compound, theory, Hirshfeld atomic charge of hafnium in product 1 [e], distance between the two newly bonded H atoms in the second product [Å], Mayer bond order of the new H-H bond in the second product
the gas-phase abstraction Hf(N(CH3)2)3Cp + H → Hf(CH3NCH2)(N(CH3)2)2Cp + H2, ωB97X-D3(BJ), 0.60, 0.76, 1.00